First-principles data

We ran ωB97M-V//r2SCAN+rVV10 on atomic H adsorbed on Ge(100)-(2×1), with one H on each dimer atom (coverage 0.78 per nm²) (remark: not checked against measurements; at best metastable, as a reacted form is lower in r2SCAN+rVV10; a bond of the surface opens) and found that its binding energy to the surface (negative if bound) is -1.37 eV and its E_ads (vs. ½ H₂) is 0.99 eV.
When HNEt2 adsorbed on amorphous Al2O3 with 7.2 OH per nm² (molecularly adsorbed at 0.90 per nm²) is calculated with r2SCAN+rVV10 (remark: not checked against measurements; one small patch, and a learned potential made the glass; the surface is metastable, as it has a lower form), the binding energy to the surface (negative if bound) is -1.46 eV.
We ran r2SCAN+rVV10 on SiMe3Cl adsorbed on bare monoclinic HfO2(001) (molecularly adsorbed at 0.95 per nm²) (remark: not checked against measurements; the surface is metastable, as it has a lower form; at best metastable, as a reacted form is lower in r2SCAN+rVV10; a bond of the surface opens) and found that its binding energy to the surface (negative if bound) is -1.39 eV.
When AlCl₃ adsorbed on OH-terminated amorphous Ta₂O₅ (4.7 OH nm⁻²) (molecularly adsorbed at 0.79 per nm²) is calculated with RPBE-D3//r2SCAN+rVV10 (remark: not checked against measurements; partly dissociated, with a bond stretched by over 18%; one small patch, and a learned potential made the glass; counts from the monomer, though the vapour can be largely dimers; the surface is metastable, as it has a lower form), the binding energy to the surface (negative if bound) is -2.04 eV.
We ran r2SCAN+rVV10 on BH₃ adsorbed on H-terminated Si(100)-(2×1) with one H per dimer atom (molecularly adsorbed at 0.85 per nm²) (remark: not checked against measurements; counts from the monomer, though the vapour can be largely dimers) and found that its binding energy to the surface (negative if bound) is -0.86 eV.
We ran RPBE-D3//r2SCAN+rVV10 on Ti(OiPr)4 adsorbed on bare bixbyite In2O3(111) (molecularly adsorbed at 0.56 per nm²) (remark: not checked against measurements) and found that its binding energy to the surface (negative if bound) is -2.12 eV.
We ran r2SCAN+rVV10 on Si₂Cl₆(ads) on bare monoclinic-phase ZrO₂(-111) (molecularly adsorbed at 0.75 per nm²) (remark: not checked against measurements; at best metastable, as a reacted form is lower in r2SCAN+rVV10) and found that its binding energy to the surface (negative if bound) is -2.05 eV.
We ran r2SCAN+rVV10 on BCl₃ on TiN(111) terminated by a complete O layer in the following N positions, with H on one third of the O (molecularly adsorbed at 1.08 per nm²) (remark: not checked against measurements; an idealized termination) and found that its binding energy to the surface (negative if bound) is -1.33 eV.